amorphous TiO$_{2}$ with 4.1×10¹⁴ OH/cm², reaction O-H* + MoO2Cl2 → O-MoO2Cl* + HCl at a full inhibitor layer of trimethoxy(propyl)silane (bound by Si(nPr)(OMe)3 + H* → SiC5H13O2* + CH4O; 2.0 per nm²), less one molecule per cell,, 10 Pa gas pressure, 1.46 nm² cell / transition-state theory on ωB97M-V//r2SCAN+rVV10 (remark: not checked against measurements; one patch of a glass that a learned potential made; with estimated vibrations) / log10(r$_{net}$ / s⁻¹) per site at 250 °C, competing reactions neglected: 0.7 / log10(r$_{net}$ / s⁻¹) per site at 400 °C, competing reactions neglected: 0.4 / log10(r$_{net}$ / s⁻¹) per site at 550 °C, competing reactions neglected: 0.2
alpha-quartz silicon dioxide in P3$_{2}$21, complex formed by substitutional sulfur on the oxygen site and a missing oxygen atom, N↑ − N↓ equivalent to 1 μB at q = -1 and 0 μB at q = -2, higher-lying local minimum at q = -2 / HISS (remark: the same atoms are lower as another defect; this method missed its lab check) / (−1/−2) double acceptor level above the valence band: 8.86 eV / (−1/−2) double acceptor level below the conduction band: 0.11 eV
gas-phase ion-pair formation e⁻ + TiMeCl3 → TiCl3⁻ + CH3⁺ + e⁻ / r2SCAN-D4//ωB97X-D3(BJ) (remark: not checked against measurements) / thermochemical threshold at 0 K: 10.61 eV
wet-etch step in which aqueous F⁻ breaks the Ge-O bond of Ge(OH)$_{3}$-OSiH$_{3}$ (cluster model for SiGe oxide), 3 additional explicit H₂O, etchant at 1 mol L⁻¹, associative reaction path / ωB97M-V/SMD//B3LYP-D4 (remark: this method missed its lab check) / Gibbs energy change ΔG for forming the prereaction complex from the separated reactants at 25 °C: 13.7 kJ mol⁻¹ / G$_{rel}$ of the 1st TS (forming Ge–F bond, 25 °C, zero at separated reactants): 17.6 kJ mol⁻¹ / ΔG(INT) vs. separated reactants (adduct, 25 °C): 4.1 kJ mol⁻¹ / ΔG‡(TS2) with respect to the separated reactants for Ge–O bond scission at 25 °C: 54.3 kJ mol⁻¹ / G(product complex) − G(separated reactants) at 25 °C: 16.7 kJ mol⁻¹
titanium aluminide (TiAl) in P4/mmm, site-exchange disorder, LRO parameter 0.49, ordered = 1, random = 0 / r2SCAN on PBEsol geometries / density of states at the Fermi level: 0.83 states/(eV atom) / ΔE per atom with respect to the ideal crystal: 0.131 eV/atom
the Σ11 (332)[1-10] symmetric tilt grain boundary in diamond-cubic C / r2SCAN meta-GGA / largest interstitial site radius, taken to the nearest atomic centre rather than the atom's surface: 1.81 Å
process Mo(NH$_{2}$)F$_{2}$(a) → Mo(HF)(NH)F(a) on a β-Mo$_{2}$N(001) slab terminated by Mo/N / rev-vdW-DF2 / transition-state N–H bond length for the bond being broken: 1.60 Å / d$_{TS}$(F-H), forming bond: 1.02 Å / absolute value of the transition-state imaginary frequency, frozen slab: 92 1/cm / net charge on the adsorbate at the saddle point (Bader partitioning): -0.71 e / ZPVE correction to the forward barrier height: -0.13 eV
substitutional gold on an tantalum site in a-Ru$_{37}$Ta$_{37}$N$_{26}$, mean across local environments, one per site / r2SCAN meta-GGA (remark: not checked against measurements; a learned potential made the glass; only 1 site gave a value; sites were chosen for an easy hop of the host's atom) / binding energy of the solute–V_Ta pair at neighbouring sites (positive = bound): -0.35 eV / barrier to jump into a neighbouring Ta vacancy: 0.92 eV / ΔE$_{a}$ vs Ta self-diffusion, vacancy hop (barrier difference − binding): -0.20 eV
amorphous multicomponent oxide with In, Ga and Zn cations in a mole ratio of 4:2:3, In atom (bonded to 5 O; 2.10 Å from the defect) at an O vacancy (charge +2; the missing O was bonded to 2 In, 1 Ga and 1 Zn; nearest metals Ga at 2.0 Å, In at 2.1 Å, In at 2.5 Å, Zn at 2.6 Å and Zn at 3.2 Å) / HSE06 on r2SCAN geometries (remark: such values missed their lab check, which had only other elements; a learned potential made the glass) / quadrupole coupling constant C_Q of ¹¹⁵In: -252 MHz
interstitial H near the interface of Al2O3 on Al0.25Ga0.75N(0001), 2.4 Å into the amorphous Al2O3 from interface 1, the Ga face, (0001), of Al0.25Ga0.75N against Al2O3, bonded to 1 O at charge +1, bonded to 3 Al at charge -1 / TASK (remark: one site in one model; shallow levels aren't counted; its depth differs with its charge) / equilibrium trap charge state with the Fermi level at E$_{v}$ of Al$_{0.25}$Ga$_{0.75}$N: 1 e / thermodynamically stable charge state at E$_{F}$ = E$_{CBM}$ in Al$_{0.25}$Ga$_{0.75}$N: -1 e
rutile TiO2 with 1 Al for Ti and 1 interstitial H in 8 formula units, lowest arrangement found, (101) film clamped to the lattice of RuO2, space group P1, the ideal rutile cell's axes / DFT-LDA (remark: the same calculation in PBEsol on the r2SCAN+rVV10 structure missed its lab check; for one orientation of the dopants) / high-frequency dielectric constant along a: 6.80 / ion-clamped dielectric constant along b: 6.51 / c-axis electronic dielectric constant: 7.61
Mg-doped Σ5 (210)[001] symmetric tilt grain boundary of bcc Mo, areal solute density 1/0.89 nm⁻² / RPBE (remark: only its sign in r2SCAN was checked against measurements) / Rice-Wang change in work of separation per solute atom, solute left in its as-cleaved position (negative if embrittling): -0.66 eV
[1$\bar{1}$0] asymmetric tilt grain boundary Σ11 (441)//($\bar{2}$$\bar{2}$5) of fcc aluminum / r2SCAN meta-GGA (remark: a lower structure may exist) / largest interstitial site radius, taken to the nearest atomic centre rather than the atom's surface: 2.24 Å
electron-impact cracking of RuS$_{2}$ gas to RuS⁺ + S + 2e⁻ / B2GP-PLYP-D3(BJ)//ωB97X-D3(BJ) (remark: not checked against measurements; a ground state's spin is unsure) / thermochemical threshold at 0 K: 12.37 eV
aluminum arsenide (AlAs) in F$\bar{4}$3m, titanium on an aluminum site at an antiphase domain boundary lying on (110), after shear displacement parallel to the boundary plane, starting from the ideal structure, defect charge q = +1 / r2SCAN meta-GGA / distance between titanium and its closest atom, for Ti on the site nearest the fault plane: 2.458 Å / d$_{NN}$(Ti) far from the fault: 2.47 Å
scandium at the Σ5 [001](210) symmetrical tilt grain boundary in fcc copper, solute in place of Cu, solute density per area 1.17 nm⁻² / r2SCAN + Landauer transport (remark: this method missed its lab check on pure metals' clean boundaries; the solute changed the boundary's structure; may not be converged) / added area-specific resistance vs. the undoped boundary: 0.084 fΩ m² / RA product: 0.225 fΩ m² / mean probability of electron backscattering at the interface: 20.7 % / ballistic Landauer conductance per unit area: 0.9182 ×10¹⁵ S/m²